DFT results

When CHICO* on Ru(0001) is calculated with optB88-vdW//rev-vdW-DF2 (remark: the same calculation in rev-vdW-DF2 missed its lab check on binding energies; some starts fell apart, so it may be short-lived), the harmonic free energy of adsorption at 10 Pa (200 °C) is -1.73 eV, the harmonic free energy of adsorption at 10 Pa (300 °C) is -1.43 eV and the harmonic free energy of adsorption at 10 Pa (400 °C) is -1.14 eV. We ran r2SCAN+rVV10//rev-vdW-DF2 on MoOI* on Mo(110) (remark: the same calculation in rev-vdW-DF2 missed its lab check on binding energies) and found that its harmonic free energy of adsorption at 10 Pa (200 °C) is -5.12 eV, its harmonic free energy of adsorption at 10 Pa (300 °C) is -4.82 eV and its harmonic free energy of adsorption at 10 Pa (400 °C) is -4.52 eV. We ran r2SCAN+rVV10//rev-vdW-DF2 on SiI₃CH₃/t-MoSi₂(112) (Si-terminated) (remark: the same calculation in rev-vdW-DF2 missed its lab check on binding energies) and found that its harmonic free energy of adsorption at 10 Pa (200 °C) is 0.56 eV, its harmonic free energy of adsorption at 10 Pa (300 °C) is 0.83 eV and its harmonic free energy of adsorption at 10 Pa (400 °C) is 1.09 eV.